Compound	Symmetry	Theory	Remark	Net magnetic moment [μB/atom]
ScFrS₂	I4̄2d	r2SCAN	-	0.00
LuCl₃	Pnma	r2SCAN+D4	-	0.00
EuSiP₂O₈	R3̄	r2SCAN	the magnetic order is undecided	0.58
ZnBaI₄	I4₁/a	HSEsol	-	0.00